Computed values

[HSE06 on r2SCAN geometries] cubic SrTiO3 (Pm-3m) doped with Cl on 4.17% of the O sites (2.1×10²¹ cm⁻³), periodic dopants in the neutral charge state, lattice vectors of the r2SCAN-relaxed undoped host, spin-orbit effects omitted (remark: not checked against measurements; forms that distort the whole host were lower): number of free electrons donated by each dopant atom = 1
[DFT (r2SCAN)] aluminum-doped ZnTe (F-43m) with a dopant concentration of 5.6×10²⁰ atoms/cm³ (3.12% of the zinc replaced), ordered doping with neutral centers, lattice parameters constrained to undoped r2SCAN+rVV10 values, excluding spin-orbit coupling (remark: not checked against measurements): number of free electrons donated by each dopant atom = 1
[LAK on r2SCAN geometries] heavily sulfur-doped BP (F-43m, 1.3×10²¹ dopant atoms/cm³ on 3.12% of the phosphorus sites), periodic dopants in the neutral charge state, lattice vectors of the r2SCAN-relaxed undoped host, spin-orbit effects omitted (remark: not checked against measurements): number of free electrons donated by each dopant atom = 1
[DFT (r2SCAN)] MgZnO2 (Pmc2₁) with 3.12% Sb on the Mg site, 6.6×10²⁰ Sb atoms/cm³, chemically ordered alloy, periodic neutral impurities, r2SCAN lattice of the undoped host, spin-orbit coupling neglected (remark: not checked against measurements; one dopant per cell can't show mixed charge states): number of free electrons donated by each dopant atom = 1
[LAK on r2SCAN geometries] Ti-doped GaN (P63mc, 2.78% of Ga sites substituted, 1.2×10²¹ cm⁻³), periodic neutral doping, host r2SCAN lattice, single mirror plane at the site, without spin-orbit coupling (remark: not checked against measurements; another form is close in energy, and other methods may prefer it; one dopant per cell can't show mixed charge states; dopant states pin the Fermi level, so the carrier count is an estimate): number of free electrons donated by each dopant atom = 0.06
[LAK on r2SCAN geometries] Te-doped InN (P63mc, 6.25% of N sites substituted, 2.0×10²¹ cm⁻³), periodic dopants in the neutral charge state, lattice vectors of the r2SCAN-relaxed undoped host, spin-orbit effects omitted (remark: not checked against measurements): number of free electrons donated by each dopant atom = 1
[HSE06 on r2SCAN geometries] V-doped ZnO (P63mc, 6.25% of Zn sites substituted, 2.6×10²¹ cm⁻³), periodic dopants in the neutral charge state, lattice vectors of the r2SCAN-relaxed undoped host, spin-orbit effects omitted (remark: not checked against measurements; one dopant per cell can't show mixed charge states): number of free electrons donated by each dopant atom = 1
[TASK on r2SCAN geometries] Zn2SnO4 (P4122) with F on 6.25% of the O sites (3.1×10²¹ cm⁻³), periodic array of neutral dopants, site beside 3 Zn and 1 Sn, at the undoped r2SCAN lattice, site symmetry 1, no spin-orbit coupling (remark: not checked against measurements; another form is close in energy, and other methods may prefer it): number of free electrons donated by each dopant atom = 1
[HSE06 on r2SCAN geometries] GaAlAs2:Si (P-4m2, 12.5% of Al sites, [Si] = 1.4×10²¹ cm⁻³), chemically ordered alloy, periodic neutral impurities, r2SCAN lattice of the undoped host, spin-orbit coupling neglected (remark: not checked against measurements): number of free electrons donated by each dopant atom = 1, calculated band gap Eg of the undoped host = 1.824 eV
[DFT (r2SCAN)] silicon-doped GaSb (F-43m) with a dopant concentration of 2.7×10²⁰ atoms/cm³ (1.56% of the gallium replaced), ordered doping with neutral centers, lattice parameters constrained to undoped r2SCAN+rVV10 values, excluding spin-orbit coupling (remark: not checked against measurements): number of free electrons donated by each dopant atom = 1
[LAK on r2SCAN geometries] rutile-phase GeO2 (space group P42/mnm) with 2.08% of the O atoms replaced by H (1.5×10²¹ cm⁻³), periodic dopants in the neutral charge state, lattice vectors of the r2SCAN-relaxed undoped host, spin-orbit effects omitted (remark: not checked against measurements; one dopant per cell can't show mixed charge states): number of free electrons donated by each dopant atom = 1
[r2SCAN on r2SCAN+rVV10 geometries] γ-InSe (R3m) doped with Si on 2% of the In sites (3.4×10²⁰ cm⁻³), bulk layered host, neutral dopants in periodic supercell geometry at the site neighboring 3 Se and 1 In (bottom half of the layer in z), lattice held at undoped r2SCAN+rVV10 values, site sym. 3m, w/o SOC (remark: not checked against measurements; another form is close in energy, and other methods may prefer it): number of free electrons donated by each dopant atom = 1
[LAK on r2SCAN geometries] Nb_Zn-doped MgZnO2 (Pmc21) at 6.25% site fraction, 1.3×10²¹ Nb/cm³, chemically ordered alloy, periodic neutral impurities, r2SCAN lattice of the undoped host, spin-orbit coupling neglected (remark: not checked against measurements; one dopant per cell can't show mixed charge states): number of free electrons donated by each dopant atom = 1
[TASK on r2SCAN geometries] Zn2SnO4 (P4122):Mo_Zn 6.25%, 1.5×10²¹ cm⁻³, periodically repeated neutral dopants, site with 6 O neighbors, r2SCAN lattice constants of the pristine host, no SOC (remark: not checked against measurements; one dopant per cell can't show mixed charge states): number of free electrons donated by each dopant atom = 1
[TASK on r2SCAN geometries] InGaZnO4 (R3m) with As on 11.1% of the Zn sites (1.4×10²¹ cm⁻³), crystal with Ga and Zn in separate layers, periodic array of neutral dopants, at the undoped r2SCAN lattice, site symmetry 1, no spin-orbit coupling (remark: not checked against measurements; another form is close in energy, and other methods may prefer it; one dopant per cell can't show mixed charge states): number of free electrons donated by each dopant atom = 1
[TASK on r2SCAN geometries] F-43m 3C-SiC with 1.56% S occupancy of the Si site (7.6×10²⁰ cm⁻³), ordered doping, neutral -43m-symmetry centers, lattice parameters constrained to undoped r2SCAN values, excluding spin-orbit coupling (remark: not checked against measurements; another form is close in energy, and other methods may prefer it): number of free electrons donated by each dopant atom = 2
[HSE06 on r2SCAN geometries] α-Ga2O3 (R-3c) doped with Cl on 4.17% of the O sites (2.6×10²¹ cm⁻³), periodic dopants in the neutral charge state, lattice vectors of the r2SCAN-relaxed undoped host, spin-orbit effects omitted (remark: not checked against measurements): number of free electrons donated by each dopant atom = 1, calculated band gap Eg of the undoped host = 4.616 eV
[HSE06 on r2SCAN geometries] rutile-phase GeO2 (space group P42/mnm) with 3.12% of the O atoms replaced by Cl (2.2×10²¹ cm⁻³), periodic dopants in the neutral charge state, lattice vectors of the r2SCAN-relaxed undoped host, spin-orbit effects omitted (remark: not checked against measurements): number of free electrons donated by each dopant atom = 1, calculated band gap Eg of the undoped host = 3.719 eV
[DFT (r2SCAN)] Ia-3 In2O3 containing 1.9×10²¹ Se atoms/cm³ in place of 6.25% of the In atoms, periodic neutral impurity centers of point group 1, first coordination shell of 6 O, pristine r2SCAN lattice vectors, non-SOC calculation (remark: not checked against measurements; another form is close in energy, and other methods may prefer it; one dopant per cell can't show mixed charge states): number of free electrons donated by each dopant atom = 1